r²SCAN gives Zn5Te4I2 (space group P-4m2) a mh* along the heaviest direction of 3.16 m_0, a splitting between the top two valence bands at the VBM of 0.00 eV, a minimum energy separation to the next conduction band for states near the CBM of 0.71 eV, a minimum splitting between the top two valence bands near the VBM of 0.00 eV and an average in-plane electron effective mass (r2SCAN) of 0.16 m_0.

r2SCAN+rVV10 gives SnLi₂F₄ (space group Immm) a formation energy of -2.79 eV/atom.

r2SCAN+rVV10 gives Rb2Ge2O5 (space group C2/c) a computed band gap of 3.91 eV.

GGA-PBE predicts that VIn₃Se₄ (space group I4̄3m) has a formation energy of -0.47 eV/atom.